Crystal  Space group  Theory  Average volume per atom [A^3/atom]
Cd5MgSe3Te3  Pm  DFT-PBEsol  30.6